First-principles data

Calculations on Si replacing Ga (Si_{Ga}) in GaP (gallium monophosphide) (using elemental reference phases for the atomic chemical potentials) with rev-vdW-DF2 with HSE06 band edges (remark: not checked against measurements) yield an energy of defect formation with the Fermi level at the gap centre of 0.87 eV and an energetically most favorable charge state, Fermi level halfway between VBM and CBM of 1 e.

Calculations on Ta replacing Zr (Ta_{Zr}) in ordered Hf0.5Zr0.5O2 (space group P2_1, no. 4) (ordered compound, μ_i set to the pure elements) with r²SCAN with HSE06 band edges (remark: not checked against measurements) yield an energy of defect formation with the Fermi level at the gap centre of 1.56 eV and an energetically most favorable charge state, Fermi level halfway between VBM and CBM of 1 e.

Calculations on Be replacing B (Be_{B}) in h-boron nitride (space group P6_3/mmc, no. 194) (using elemental reference phases for the atomic chemical potentials) with r²SCAN+rVV10 with HSE06 band edges (remark: not checked against measurements) yield an energy of defect formation with the Fermi level at the gap centre of 1.86 eV and an energetically most favorable charge state, Fermi level halfway between VBM and CBM of -1 e.

With rev-vdW-DF2 with HSE06 band edges, we obtain for Mg replacing Si (Mg_{Si}) in sinoite (disilicon dinitride oxide) (using elemental reference phases for the atomic chemical potentials) (remark: an unsure finite-size correction; not checked against measurements) an energy of defect formation with the Fermi level at the gap centre of 2.15 eV and an energetically most favorable charge state, Fermi level halfway between VBM and CBM of -2 e.